{"compound": "Sr2Pt3Zn6", "system": "slab model of the (10-10) surface, ~13 Å thick, indexed on the ordered crystal's axes, outermost Pt replaced by Pd", "method": "DFT-r2SCAN", "density of electronic states g(E) within roughly 0.2 eV on either side of the Fermi level [states/eV per atom]": 0.411}
{"compound": "Ti5NbAl6", "space_group": "No. 71", "method": "DFT-HSE06", "density of electronic states g(E) within roughly 0.4 eV on either side of the Fermi level [states/eV per atom]": 0.522}
{"compound": "VPd(110) slab", "space_group": "No. 62", "system": "7.9 Å thick film", "method": "MEAM (force field)", "E_surf [J m-2]": 2.43}
{"compound": "ordered Li0.5Na0.5PbBr2Cl", "space_group": "No. 1", "method": "DFT-r2SCAN", "CBM effective mass [m₀]": 0.91}
{"compound": "Ag3Al7", "space_group": "No. 12", "method": "DFT-HSE06", "theoretical VBM–CBM gap [eV]": 0.00}
{"compound": "WRhPt(110) slab", "space_group": "No. 107", "system": "9.7 Å thick film", "method": "r2SCAN+rVV10", "E_vac − EF [eV]": 4.98}
{"compound": "wurtzite-derived Zn2SbN3", "space_group": "Cmc21", "method": "PET-OMAD-S (machine-learned potential)", "bulk elastic modulus [GPa]": 141}
{"compound": "Ga2In2B2AsSb5", "space_group": "Pmm2", "method": "SCAN", "density of electronic states g(E) within roughly 0.4 eV on either side of the Fermi level [states/eV per atom]": 0.046}
{"compound": "CaCu2Zn2(100) slab", "space_group": "No. 139", "system": "6.2 Å thick film", "method": "DFT-HSE06", "theoretical VBM–CBM gap [eV]": 0.00}
{"compound": "L12 VIr3", "system": "Sb_V defect, 1 out of 8", "method": "r2SCAN+D3(BJ)+SOC", "substitutional energy [eV]": 2.43}
{"compound": "Li2SiO3", "space_group": "No. 36", "system": "Al_Si defect, 1 out of 6", "method": "PET-OMat-S+D3(BJ) (machine-learned potential)", "substitutional energy [eV]": 2.28}
{"compound": "HfPtSe3Te", "space_group": "No. 12", "system": "2D form, 2L", "method": "rev-vdW-DF2", "density of electronic states g(E) within roughly 0.2 eV on either side of the Fermi level [states/eV per atom]": 0.277}